Computed values

A surface Zr atom (bonded to 7 O, and to Cl of the adsorbate; 1.1 Å below the adsorbate-free surface's top heavy atom) beside reacted Si(nPr)Cl3 (split into C3H7Cl2Si (on O and Zr) and Cl (on Zr)) on hydroxylated monoclinic ZrO2(-111) surface (4.5 bridging OH/nm²) (adsorbed at an areal density of 0.75/nm²) was studied in r²SCAN ΔSCF on r²SCAN+rVV10 geometries (remark: its lab check passed, but had no case like this; other products may be lower; less sure for a transition metal in a compound), where its zirconium 3d5/2 core-electron binding energy shift (ΔCEBE) from the same level in the substrate equals 0.32 eV, its Zr 3d5/2 core-level shift excluding final-state screening, relative to the same line of the substrate equals 0.33 eV and its final-state relaxation term in BE(Zr 3d5/2) − BE(substrate Zr 3d5/2) equals -0.01 eV.